According to r²SCAN, the (101) facet of orthorhombic Sc2GaAs (Cmcm) has a surface energy of 1.00 J m⁻².
According to r²SCAN, the (110) facet of orthorhombic Lu2Mg2Ga2HfGeO12 (Ibca) (remark: perhaps lowered by a distortion) has a surface energy of 1.47 J m⁻².
At the r²SCAN level, the (11-22) facet of hexagonal YRh2 (P6_3/mmc) shows a surface energy of 1.93 J m⁻².
According to r2SCAN+rVV10, the (21-1) facet of monoclinic LiAl5Sb4Te2 (C2) has a surface energy of 0.65 J m⁻².
At the RPBE level, the (100) facet of orthorhombic ThPd5Cd2 (Pbam) shows a surface energy of 0.53 J m⁻².
At the r²SCAN level, the (001) facet of tetragonal Ga8Al7BiAs16 (I-42m) shows a surface energy of 0.76 J m⁻².
At the r²SCAN level, the (110) facet of monoclinic La2Mn3O9 (C2/m) (remark: may be polar) shows a surface energy of 1.16 J m⁻².
According to r2SCAN+rVV10, the (11-20) surface of LiBiTeI2 (P3m1) has a surface energy of 0.32 J m⁻².